First-principles data

Gd₃YO₆ (213̄4) (#148), outermost layer GdO₂, subsurface Gd | r2SCAN | E − E_VBM of occupied surface states 0.57 eV | unoccupied surface-state position below the conduction band edge 1.05 eV | mean of the two principal surface stresses (tension positive) 0.1 N/m
monoclinic ZnSiO₃ pyroxene (110), outermost layer O, subsurface Zn | r2SCAN | E − E_VBM of occupied surface states 0.72 eV | mean of the two principal surface stresses (tension positive) 1.8 N/m
farringtonite-type MgCo₂(PO₄)₂ (011), outermost layer O, subsurface Co, O, P and O | r2SCAN+U | E − E_VBM of occupied surface states 0.35 eV | unoccupied surface-state position below the conduction band edge 0.12 eV | mean of the two principal surface stresses (tension positive) 0.9 N/m
LaV₃O₉ (010) (#11), outermost layer O, subsurface V | r2SCAN | E − E_VBM of occupied surface states 0.24 eV | mean of the two principal surface stresses (tension positive) 0.1 N/m